orthorhombic Sb4TeS5 in Pmn21, carriers: electrons / HSE06 hybrid DFT / minimum vertical CB to CB+1 spacing near the CBM (non-SOC HSE06, up to 5 eV): 0.00 eV